Calculated properties

With DFT-HSE06, we obtain for the W_Mo defect in MoNbTa6 (Cmmm, No. 65) (site fraction 1/4) an average DOS within approximately ±0.4 eV of the Fermi level of 1.007 states/eV per atom.